Calculated properties

crystal & case & theory & remark & result \\
\hline
substrate-free ZrO₂ film with a thickness of 4 cation layers, cut parallel to the (010) plane of the polar Pca21 crystal & polar c axis, coverage of 2 H₂O per 27 Å² on each face & HSE06 on r2SCAN+rVV10 geometries & not checked against measurements; it may have no barrier to the lower form; only metastable & energy relative to the bulk monoclinic (P21/c) phase and free H2O at 0 K 37.8 meV per cation \\
T-phase (P42/nmc) HfO₂ (101) film with 5 layers of metal ions and vacuum on both sides & 2 adsorbed H₂O per face per 45 Å² surface unit cell, indices based on a 3.6 × 3.6 × 5.2 Å unit cell & r2SCAN+rVV10 & not checked against measurements; it may have no barrier to the lower form; only metastable & energy relative to the bulk monoclinic (P21/c) phase and free H2O at 0 K 241.4 meV per cation; energy above the lowest structure found for this film 18 meV per cation \\
substrate-free Hf₀.₅Zr₀.₅O₂ film with a thickness of 8 cation layers, cut parallel to the (110) plane of the polar Pca21 crystal & polar c axis, layer-by-layer Hf/Zr ordering, 1 adsorbed H₂O per face per 37 Å² surface unit cell & r2SCAN+rVV10 & not checked against measurements & energy relative to the bulk monoclinic (P21/c) phase and free H2O at 0 K 321.8 meV per cation; energy of the crystal that it was cut from relative to the bulk monoclinic (P21/c) phase 39.3 meV per cation \\